- In5Co2Mg [P42/m]: DFT (r2SCAN) mean spins with what they induce (Co) 0.50 μB